Calculated properties

According to r²SCAN, a neutral Al-on-Ga antisite (site 1 of 2) in InGa3Al2P6 (C222) (24-atom cell, from the pure elements) has a formation energy E_f of -0.47 eV.
According to MACE-MPA-0 (machine-learned potential), the (001) surface of Ti4CrN5 (I4/mmm) (10.4 Å film) (remark: not the ground state) has a surface formation energy of 1.12 J/m^2.
According to LAK, BaMg2AuZn (I4mm) has a near-Fermi-level density of states (DOS, window half-width ≈ 0.4 eV) of 0.605 states/eV per atom.
At the GGA-PBEsol level, MnCo5 (P4/mmm) (remark: doubtful) shows a near-Fermi-level density of states (DOS, window half-width ≈ 0.2 eV) of 1.420 states/eV per atom, a spin polarisation near the Fermi level of -31.41 % and a maximum atom-resolved spin moment of 1.644 Bohr magnetons.
At the GGA-PBEsol level, Nb12BiSb3 (Fm-3) shows an enthalpy of formation of -0.27 eV per atom.
At the SevenNet-l3i5+D3(BJ) (machine-learned potential) level, a two-dimensional crystal of SnP2O6F2 (P-3) (number of layers: 2) shows a cleavage energy E_cl of 0.23 J/m^2.
At the r2SCAN+D3(BJ) level, a two-dimensional crystal of Ga4Te2SeS shows a conduction band minimum below the vacuum level of 3.86 eV.
At the r²SCAN level, neutral antisite lanthanum on the calcium sublattice in Ca2LaFeO6 (R-3) (relative to the pure elements, supercell of 40 atoms) (remark: not the ground state; doubtful) shows a formation energy E_f of -2.21 eV.
At the r²SCAN level, Cu4Al3GaTe8 (C2) shows a computed VBM–CBM gap of 1.04 eV.
At the DFT-LDA level, the (110) surface of Pt5Al (C2/m) (10.9 Å film) (remark: doubtful: it includes the strain energy of another functional's geometry) shows a surface formation energy of 2.27 J/m^2.
At the B1WC level, Y2Sc3InN6 (P3m1) shows a computed maximum bandgap in the neighbourhood of the Fermi energy of 1.366 eV and a computed highest occupied to lowest unoccupied eigenvalue gap of 1.366 eV.
According to GGA-PBEsol, AgIn12Bi6 (R-3) has a near-Fermi-level density of states (DOS, window half-width ≈ 0.4 eV) of 0.498 states/eV per atom, a C11 of 44.77 GPa, a C12 of 45.36 GPa, a C13 of 38.87 GPa, a C33 of 33.86 GPa and a C44 of 1.48 GPa.
According to r²SCAN, Ni substituting for Zn (5-fold site) in Ca3Cu3Zn8 (C2/m) (1 in 16) has a near-Fermi-level density of states (DOS, window half-width ≈ 0.4 eV) of 0.413 states/eV per atom.
At the r²SCAN level, Mg2AlGa3O8 (Cm) shows an enthalpy of formation of -2.58 eV per atom.
At the HISS level, W substituting for Mo (site 2 of 2) in Y3MoO6 (R-3) (1 in 4) shows a computed maximum bandgap in the neighbourhood of the Fermi energy of 3.219 eV, a computed highest occupied to lowest unoccupied eigenvalue gap of 3.219 eV and a maximum atom-resolved spin moment of 2.050 Bohr magnetons.
According to r2SCAN+rVV10, the (110) surface of Ni2P2O7 (C2/m) (9.9 Å film) (remark: not the ground state) has an IP of 7.03 eV.